Q: What does DFT-r2SCAN give for Co1 Mn2 Ni1 (space group P4/mmm) (remark: doubtful)?
A: The energy relative to the composition-weighted average of NiMn and CoMn in their Pm-3m forms is -39.67 meV/atom.